Computed values

compound; space group; system; theory; result
hexagonal CeBr3 (cerium bromide); P63/m, no. 176; (10-10) surface plane, 13.8 Å thick film; HISS; electron affinity χ 3.4 eV
Cd2SSe; R3m; -; Stillinger-Weber (force field); V/N 26 Å^3/atom
L21 MnCo2Si; -; manganese-site ruthenium, 1 out of 8; r2SCAN; energy of substitution 1.3 eV
tetragonal ZrMo4 (100) surface; I4/m, no. 87; 10.7 Å thick film; PBEsol; DOS near E_F (about ±0.2 eV) 0.907 states/eV per atom